Task: estimate the rev-vdW-DF2 result for Ir(acac)2 adsorbed on Ir(100) (acac: acetylacetonate).
Answer: shortest iridium-iridium bond from adsorbate to surface 2.50 Å, minimum bond length from adsorbed-species carbon to surface iridium 2.16 Å, minimum bond length from adsorbed-species oxygen to surface iridium 2.00 Å, longest carbon-carbon bond length in the adsorbate 1.52 Å, maximum C-O bond length within the adsorbate 1.45 Å and maximum Ir-O bond length within the adsorbate 2.19 Å